Computed values

Formula & System & Functional & Remark & Core-level Al 2p3/2 binding energy (from the vacuum level of the adsorbate-free surface, calibrated to one measured line) [eV] \\
\hline
clean α-Al$_{2}$O$_{3}$(0001) surface & surface Al atom (bonded to 3 O, and to F of the adsorbate; 0.3 Å above the adsorbate-free surface's top heavy atom; Al-O 1.71 to 1.74 Å, Al-adsorbate F 1.78 Å) beside intact adsorbed SF4, coverage 0.73 per nm² & r2SCAN ΔSCF on r2SCAN+rVV10 geometries & its lab check passed, but had no case like this; partly dissociated, with a bond stretched by over 18%; its calibration, in a metal, may not carry over; at best metastable, as a reacted form is lower & 78.65 \\